First-principles data

formula; space group; case; method; result
TaNb₅P₆; Imm2, no. 44; -2.4% isotropic strain within the (010) plane; PET-OMAD-S (machine-learned potential); "strain energy E_s 15.84 meV/atom; direction-averaged in-plane stress σ_ip (positive for tension) -7.088 GPa"
Ga3P2As; P3m1; -; PBEsol+D3; electron effective mass 0.09 m₀
Ga₂AlAsSb₂; P3m1, no. 156; ε_biax = +1.5% in the (0001) plane, all other strains zero; DFT (PBEsol); "strain energy E_s 4.961 meV/atom; direction-averaged in-plane stress σ_ip (positive for tension) 1.911 GPa"
GdGa₂AlO₆; R3, no. 146; uniaxial [0001] strain of +1.5%; DFT (PBEsol); average strain perpendicular to the loading direction -0.293 %